Computed values

1. amorphous Ga-Zn oxide (Ga:Zn = 2:1), Ga atom (bonded to 4 O; 2.67 Å from the defect) at an O vacancy (charge +2; the missing O was bonded to 2 Ga and 1 Zn; nearest metals Zn at 2.2 Å, Ga at 2.7 Å, Ga at 3.3 Å, Ga at 3.5 Å and Zn at 3.5 Å): DFT (r2SCAN) (remark: not checked against measurements; a learned potential made the glass; without the cell's charged background, about 0.2 eV higher per unit of positive charge; with the core hole its sign may differ) initial-state Ga 1s core-level binding energy shift relative to the Ga average in the defect-free film -0.09 eV, initial-state chemical shift of the Ga 1s XPS binding energy from the same atom's defect-free value -0.02 eV
2. amorphous Ga-Zn-O with Ga:Zn = 5:1, Ga atom (bonded to 4 O; 2.59 Å from the defect) at interstitial H (charge +1; as a hydroxyl; nearest metals Ga at 2.3 Å, Ga at 2.4 Å, Ga at 2.5 Å, Ga at 2.6 Å and Ga at 3.4 Å): DFT (r2SCAN) (remark: not checked against measurements; a learned potential made the glass; includes a lasting rearrangement of the glass; without the cell's charged background, about 0.2 eV higher per unit of positive charge; with the core hole its sign may differ) initial-state Ga 1s core-level binding energy shift relative to the Ga average in the defect-free film 0.02 eV, initial-state chemical shift of the Ga 1s XPS binding energy from the same atom's defect-free value 0.20 eV
3. amorphous In-Ga-O with In:Ga = 1:5, Ga atom (neighbours O at 1.80, 1.84, 1.90 and 2.11 Å; nearest metal Ga at 2.96 Å; 1.79 Å from the defect) at an O vacancy (charge +2; the missing O was bonded to 3 Ga; nearest metals Ga at 1.8 Å, Ga at 1.9 Å, Ga at 3.3 Å, Ga at 3.5 Å and Ga at 3.6 Å): DFT (r2SCAN) (remark: not checked against measurements; a learned potential made the glass; includes a lasting rearrangement of the glass; without the cell's charged background, about 0.2 eV higher per unit of positive charge; with the core hole its sign may differ) initial-state Ga 1s core-level binding energy shift relative to the Ga average in the defect-free film 0.88 eV, initial-state chemical shift of the Ga 1s XPS binding energy from the same atom's defect-free value 0.85 eV